Simulation summary

| Crystal | Case | Theory | Remark | NQCC C_Q for ¹⁷O [MHz] |
|---|---|---|---|---|
| amorphous In-Ga-Zn oxide (In:Ga:Zn = 2:1:2) | O atom (bonded to 4 In at 2.15 to 2.24 Å), defect-free, quenched sample 3 | r2SCAN with semicore states | such values missed their lab check; a learned potential made the glass | 2.40 |
| InGaZnO4 in a low-density amorphous state at 5.24 g/cm³ | O atom (bonded to 1 In, 1 Ga and 2 Zn; 3.42 Å from the defect) at an O vacancy holding one H (charge -1; as H on metal; the missing O was bonded to 1 Ga and 2 Zn; nearest metals Zn at 1.6 Å, Ga at 1.7 Å, Zn at 2.1 Å, Zn at 2.8 Å and Zn at 3.7 Å) | HSE06 on r2SCAN geometries | such values missed their lab check; a learned potential made the glass; it may ionize in a larger cell; metals trap two of the electrons, and in HSE06 such forms are almost never as stable as charge +1 | 0.87 |